Simulation summary

otherwise hydrogen-terminated Si(001) 2x1 surface, reaction SiH3CH3(g) → SiH2CH3* + H* (dissociative adsorption) at neighbouring atoms of two dimers in one row (bare Si and bare Si), 2.36 nm² simulation cell / RPBE//r²SCAN+rVV10 (remark: not checked against measurements) / E_ads before reaction (negative = bound): 0.08 eV / E_rxn (product vs. separated reactants): -1.97 eV
hydroxylated α-cristobalite SiO2(101) with 4.9 single silanols per nm², reaction O-SiH(NMe2)2* + H2O2 → O-Si(NMe2)2(OH)* + H2O (oxidant's insertion; following O-H* + SiH(NMe2)3 → O-SiH(NMe2)2* + HNMe2; the grafted Si is bonded to one O of the surface), 1.63 nm² simulation cell / HSE06-D3(BJ)//r²SCAN+rVV10 (remark: not checked against measurements) / E_ads before reaction (negative = bound): -0.68 eV / overall reaction energy, from separated reactants to separated products: -4.65 eV / E_rxn at the most stable site found (separated products vs. separated reactants): -4.75 eV / reaction energy from separated reactants to adsorbed products, before desorption: -5.34 eV / product desorption energy: 0.69 eV